Computed values

1. Cs4Mg2SnSi (space group Amm2, orthorhombic): GGA-PBEsol E_f -0.07 eV atom⁻¹